Simulation summary

otherwise Cl-terminated Si(001)-(2×1), reaction SiCl2(g) → SiCl2* (addition to dangling bonds; the Si atom bridges the two sites) at the two atoms of one dimer (bare Ge and bare Ge), cell cross-section 2.36 nm² parallel to the surface by r2SCAN+rVV10 → zero-point correction to the reaction energy (from the separated reactants to the product) 0.07 eV
W(110) with 0.9×10¹⁴ Cl/cm² on its terrace, etch step *W + *Cl → WCl(g) (the W is an adatom, and takes Cl from the terrace), simulation cell with a 1.13 nm² cross-section parallel to the surface by r2SCAN+rVV10 (remark: the open-shell product is less sure) → zero-point correction to the reaction energy (to the separated products) -0.04 eV
amorphous SiO2 with 4.1 OH/nm², reaction O-H* + O-Hf(NEtMe)3* → (O)2Hf(NEtMe)2* + HNEtMe (later ligand exchange; following O-H* + Hf(NEtMe)4 → O-Hf(NEtMe)3* + HNEtMe; the grafted Hf is bonded to one O of the surface), cell cross-section 1.45 nm² parallel to the surface by r2SCAN+rVV10 (remark: may be largely strain; one patch of a glass that a learned potential made) → zero-point correction to the reaction energy (to the separated products) -0.01 eV
otherwise H-covered Si(110), reaction Br* + H* → HBr(g) (recombinative desorption) at two top atoms that surface each other across a trough (Si-Br and Si-H), 1.25 nm² cell by r2SCAN+rVV10 → zero-point correction to the reaction energy (to the separated products) -0.09 eV
otherwise H-covered 4H-SiC(000-1) with bilayer steps, reaction Br* + H* → HBr(g) (recombinative desorption) at two neighbouring atoms of a step's edge (Si-Br and Si-H), 2.62 nm² cell by r2SCAN+rVV10 (remark: a structure isn't fully relaxed; its electronic state is in doubt) → zero-point correction to the reaction energy (to the separated products) -0.12 eV
F/NH-terminated a-Si3N4 (4.3 F/nm², 4.3 NH/nm²), etch step (*N)3SiF + HF(g) → (*N)2SiF2 + *NH (HF breaking the Si-N back bond), cleavage of the 1.80 Å bond of the Si initially coordinated by F at 1.58 Å and N at 1.73, 1.77 and 1.80 Å, cell area 1.16 nm² by r2SCAN+rVV10 (remark: its edge-sharing tetrahedra may be unusually reactive; one patch of a glass that a learned potential made; one site of one small amorphous model; the surface is metastable, as it has a lower form) → zero-point correction to the reaction energy (from the separated reactants to the product) 0.14 eV
Ru(0001) surface, no adsorbates or surface termination groups, reaction Ru(dmbd)(CO)3 → C9H9O3Ru* + H* (dissociative adsorption; dmbd = 2,3-dimethylbutadiene), cell cross-section 1.01 nm² parallel to the surface by r2SCAN+rVV10 (remark: a further reaction gives a lower product; other bonds change too) → zero-point correction to the reaction energy (from the separated reactants to the product) -0.17 eV
fluorinated m-HfO2(-111) with 18.3 F/nm², ligand transfer F* + BBr3 → Br* + BFBr2, which hands Br to a top Hf atom (originally bonded to 5 F and 3 O), simulation cell with a 1.31 nm² cross-section parallel to the surface by r2SCAN+rVV10 (remark: a surface atom is also pulled from its site; the product has a lower form; the starting site has a lower form; the surface is metastable, as it has a lower form) → zero-point correction to the reaction energy (from the separated reactants to the separated products) 0.01 eV